According to PET-MAD-S 1.6 (machine-learned potential), tetragonal Cs3Ag2Cl3IBr [I-4m2] has a cell volume per atom of 39.3 A^3/atom.
According to HSE06, LaAsO4 [I41/amd] has a cell volume per atom of 15.0 A^3/atom.
According to SevenNet-0 (machine-learned potential), monoclinic Ba2GaSnP [P21/m] has a cell volume per atom of 35.6 A^3/atom.
According to PBEsol, rhombohedral K3RbPbP2 [R3m] has a cell volume per atom of 38.3 A^3/atom.